Kr + Cd system (two neutral atoms in free space), lowest electronic state found, relative to the separate atoms by scalar-relativistic r2SCAN (remark: not checked against measurements) → E_int at R = 2.2 Å 2.733 eV, E_int at R = 2.4 Å 1.498 eV, E_int at R = 2.6 Å 0.828 eV, E_int at R = 2.8 Å 0.455 eV, E_int at R = 3 Å 0.245 eV, E_int at R = 3.25 Å 0.106 eV
an isolated pair of neutral B and Hg atoms, lowest electronic state found, relative to the separate atoms by scalar-relativistic CCSD(T) (remark: not checked against measurements) → E_int at R = 1.8 Å 1.080 eV, E_int at R = 2 Å 0.197 eV, E_int at R = 2.2 Å -0.093 eV
Mn + As system (two neutral atoms in free space), lowest electronic state found, relative to the separate atoms by scalar-relativistic r2SCAN (remark: not checked against measurements) → E_int at R = 0.25 Å 8701.3 eV, E_int at R = 0.3 Å 5669.7 eV, E_int at R = 0.35 Å 3909.7 eV, E_int at R = 0.4 Å 2654.4 eV, E_int at R = 0.45 Å 1838.3 eV, E_int at R = 0.5 Å 1312.7 eV
an isolated pair of neutral Co and Nb atoms, lowest electronic state found, relative to the separate atoms by scalar-relativistic PBE0 (remark: not checked against measurements) → E_int at R = 1.2 Å 32.98 eV, E_int at R = 1.3 Å 17.99 eV, E_int at R = 1.4 Å 9.145 eV, E_int at R = 1.5 Å 4.099 eV, E_int at R = 1.6 Å 1.345 eV, E_int at R = 1.8 Å -0.699 eV
an isolated pair of neutral B and V atoms, lowest electronic state found, relative to the separate atoms by scalar-relativistic Hartree-Fock (remark: not checked against measurements) → E_int at R = 0.8 Å 57.55 eV, E_int at R = 0.9 Å 34.55 eV, E_int at R = 1 Å 21.42 eV, E_int at R = 1.1 Å 13.69 eV, E_int at R = 1.2 Å 9.191 eV, E_int at R = 1.3 Å 6.398 eV
Cr + Ru system (two neutral atoms in free space), lowest electronic state found, relative to the separate atoms by scalar-relativistic ωB97M-V (remark: not checked against measurements) → E_int at R = 1.2 Å 32.75 eV, E_int at R = 1.3 Å 17.42 eV, E_int at R = 1.4 Å 8.473 eV, E_int at R = 1.5 Å 3.500 eV, E_int at R = 1.6 Å 0.913 eV, E_int at R = 1.8 Å -0.739 eV
V + Ni system (two neutral atoms in free space), lowest electronic state found, relative to the separate atoms by scalar-relativistic CCSD(T) (remark: not checked against measurements; less sure, as one determinant describes the pair poorly) → E_int at R = 1.6 Å 0.964 eV, E_int at R = 1.8 Å -0.836 eV, E_int at R = 2 Å -1.464 eV
Ne + Rb system (two neutral atoms in free space), lowest electronic state found, relative to the separate atoms by scalar-relativistic Hartree-Fock (remark: not checked against measurements) → E_int at R = 0.5 Å 785.7 eV, E_int at R = 0.6 Å 463.7 eV, E_int at R = 0.7 Å 274.0 eV, E_int at R = 0.8 Å 164.9 eV, E_int at R = 0.9 Å 103.7 eV, E_int at R = 1 Å 68.67 eV
Mo + Pb system (two neutral atoms in free space), lowest electronic state found, relative to the separate atoms by scalar-relativistic Hartree-Fock (remark: not checked against measurements; lacks spin-orbit coupling, which matters here) → E_int at R = 1.8 Å 14.06 eV, E_int at R = 2 Å 6.441 eV, E_int at R = 2.2 Å 2.849 eV, E_int at R = 2.4 Å 1.173 eV, E_int at R = 2.6 Å 0.234 eV
an isolated pair of neutral Mo and Xe atoms, lowest electronic state found, relative to the separate atoms by scalar-relativistic PBE0 (remark: not checked against measurements) → E_int at R = 0.8 Å 649.9 eV, E_int at R = 0.9 Å 417.6 eV, E_int at R = 1 Å 277.1 eV, E_int at R = 1.1 Å 186.8 eV, E_int at R = 1.2 Å 126.7 eV, E_int at R = 1.3 Å 87.44 eV
Ni + Nb system (two neutral atoms in free space), lowest electronic state found, relative to the separate atoms by scalar-relativistic ωB97M-V (remark: not checked against measurements) → E_int at R = 1.2 Å 37.27 eV, E_int at R = 1.3 Å 21.62 eV, E_int at R = 1.4 Å 12.16 eV, E_int at R = 1.5 Å 6.494 eV, E_int at R = 1.6 Å 3.126 eV, E_int at R = 1.8 Å -0.076 eV
Au + Pb system (two neutral atoms in free space), lowest electronic state found, relative to the separate atoms by scalar-relativistic PBE0 (remark: not checked against measurements; lacks spin-orbit coupling, which matters here) → E_int at R = 1.2 Å 168.1 eV, E_int at R = 1.3 Å 109.9 eV, E_int at R = 1.4 Å 71.15 eV, E_int at R = 1.5 Å 45.90 eV, E_int at R = 1.6 Å 28.78 eV, E_int at R = 1.8 Å 10.16 eV
H + N system (two neutral atoms in free space), lowest electronic state found, relative to the separate atoms by scalar-relativistic ωB97M-V (remark: not checked against measurements) → E_int at R = 0.25 Å 140.2 eV, E_int at R = 0.3 Å 94.62 eV, E_int at R = 0.35 Å 64.47 eV, E_int at R = 0.4 Å 43.91 eV, E_int at R = 0.45 Å 29.63 eV, E_int at R = 0.5 Å 19.58 eV
an isolated pair of neutral Mo and Re atoms, lowest electronic state found, relative to the separate atoms by scalar-relativistic MP2 (remark: not checked against measurements) → E_int at R = 0.9 Å 369.5 eV, E_int at R = 1 Å 217.8 eV
an isolated pair of neutral Sr and Te atoms, lowest electronic state found, relative to the separate atoms by scalar-relativistic ωB97M-V (remark: not checked against measurements) → E_int at R = 0.3 Å 11504.7 eV, E_int at R = 0.35 Å 7891.0 eV, E_int at R = 0.4 Å 5440.4 eV, E_int at R = 0.45 Å 3869.7 eV, E_int at R = 0.5 Å 2855.9 eV, E_int at R = 0.6 Å 1662.9 eV
Ne + Ca system (two neutral atoms in free space), lowest electronic state found, relative to the separate atoms by scalar-relativistic CCSD(T) (remark: not checked against measurements) → E_int at R = 0.9 Å 71.77 eV, E_int at R = 1 Å 49.87 eV, E_int at R = 1.1 Å 34.89 eV, E_int at R = 1.2 Å 24.00 eV, E_int at R = 1.3 Å 16.19 eV, E_int at R = 1.4 Å 10.76 eV
Kr + Pd system (two neutral atoms in free space), lowest electronic state found, relative to the separate atoms by scalar-relativistic ωB97M-V (remark: not checked against measurements) → E_int at R = 1.3 Å 48.33 eV, E_int at R = 1.4 Å 31.23 eV, E_int at R = 1.5 Å 20.11 eV, E_int at R = 1.6 Å 12.81 eV, E_int at R = 1.8 Å 4.915 eV, E_int at R = 2 Å 1.651 eV
Na + Ti system (two neutral atoms in free space), lowest electronic state found, relative to the separate atoms by scalar-relativistic r2SCAN (remark: not checked against measurements; r2SCAN's free Ti atom has a configuration that isn't the lowest in CCSD(T)) → E_int at R = 2.2 Å 0.332 eV, E_int at R = 2.4 Å -0.133 eV, E_int at R = 2.6 Å -0.404 eV
an isolated pair of neutral N and K atoms, lowest electronic state found, relative to the separate atoms by scalar-relativistic PBE0 (remark: not checked against measurements) → E_int at R = 0.1 Å 9890.5 eV, E_int at R = 0.125 Å 6953.2 eV, E_int at R = 0.15 Å 5142.1 eV, E_int at R = 0.2 Å 3062.3 eV, E_int at R = 0.25 Å 1939.7 eV, E_int at R = 0.3 Å 1287.3 eV
B + Ag system (two neutral atoms in free space), lowest electronic state found, relative to the separate atoms by scalar-relativistic LDA (remark: not checked against measurements) → E_int at R = 0.4 Å 918.7 eV, E_int at R = 0.45 Å 669.0 eV, E_int at R = 0.5 Å 500.5 eV, E_int at R = 0.6 Å 292.2 eV, E_int at R = 0.7 Å 167.7 eV, E_int at R = 0.8 Å 95.91 eV
H + Si system (two neutral atoms in free space), lowest electronic state found, relative to the separate atoms by scalar-relativistic PBE0 (remark: not checked against measurements) → E_int at R = 0.6 Å 34.92 eV, E_int at R = 0.7 Å 20.75 eV, E_int at R = 0.8 Å 11.59 eV, E_int at R = 0.9 Å 5.712 eV, E_int at R = 1 Å 1.986 eV, E_int at R = 1.1 Å -0.336 eV
F + Mo system (two neutral atoms in free space), lowest electronic state found, relative to the separate atoms by scalar-relativistic Hartree-Fock (remark: not checked against measurements) → E_int at R = 0.5 Å 772.2 eV, E_int at R = 0.6 Å 429.2 eV, E_int at R = 0.7 Å 237.5 eV, E_int at R = 0.8 Å 135.3 eV, E_int at R = 0.9 Å 80.13 eV, E_int at R = 1 Å 49.11 eV
Na + Os system (two neutral atoms in free space), lowest electronic state found, relative to the separate atoms by scalar-relativistic Hartree-Fock (remark: not checked against measurements; lacks spin-orbit coupling, which matters here) → E_int at R = 1.5 Å 13.99 eV, E_int at R = 1.6 Å 9.780 eV, E_int at R = 1.8 Å 4.893 eV, E_int at R = 2 Å 2.523 eV, E_int at R = 2.2 Å 1.307 eV, E_int at R = 2.4 Å 0.694 eV
Sc + Se system (two neutral atoms in free space), lowest electronic state found, relative to the separate atoms by scalar-relativistic PBE0 (remark: not checked against measurements) → E_int at R = 0.6 Å 702.7 eV, E_int at R = 0.7 Å 429.8 eV, E_int at R = 0.8 Å 276.0 eV, E_int at R = 0.9 Å 179.6 eV, E_int at R = 1 Å 115.9 eV, E_int at R = 1.1 Å 74.83 eV